Task: estimate the HSE06 + spin-orbit coupling result for n-type carriers in PtSnS (platinum tin sulfide) (Pca2₁).
Answer: Seebeck coefficient at 300 K (doping 1e+18 per cm³) -401 μV/K, Seebeck coefficient at 300 K (doping 1e+19 per cm³) -222 μV/K, Seebeck coefficient at 300 K (doping 1e+20 per cm³) -99 μV/K and Seebeck coefficient at 300 K (doping 1e+21 per cm³) -38 μV/K